Computed values

Within DFT-r2SCAN, MgCd2O3 [P-3m1] (remark: without LO-TO splitting) is found to have a highest zone-center phonon frequency of 522 cm⁻¹.